At the r2SCAN level, rock salt GaN with Zn on 33.3% of the cation sites and Ta on 16.7% of the cation sites (stress-free, one quasi-random Ga24Zn16Ta8N48 cell) (remark: not checked against measurements) shows a cell parameter a of 4.316 Å.
At the LDA level, anatase-type TiO₂ (film orientation: (101), biaxial strain: -2%, space group: C2/m, axes: ideal anatase cell) (remark: not checked against measurements) shows a lattice parameter along the a axis of 3.783 Å, a length of lattice vector b of 3.667 Å, a c lattice parameter of 9.382 Å, a formula unit volume Vfu of 32.52 Å³ and a maximum deviation from 90° of the angles between lattice vectors of 2.4 °.
According to LDA, Al₀.₇₅Sc₀.₂₅N in the zinc blende structure with zinc occupying 4.17% of the cation sites and oxygen 4.17% of the anion sites (fully relaxed Al₃₄Sc₁₂Zn₂N₄₆O₂ supercell, one special quasi-random structure) (remark: not checked against measurements) has a cell parameter a of 4.462 Å.
According to RPBE, wolfram (space group Im3̄m, #229) has a unit-cell edge length a of 3.196 Å. When W (Im-3m) is measured, a = 3.165 Å (bcc, 298 K).